Simulation summary

Q: What does r2SCAN give for Sc₄CoNi₂Cu [R3̄m]?
A: The volume is 16 Å³ per atom.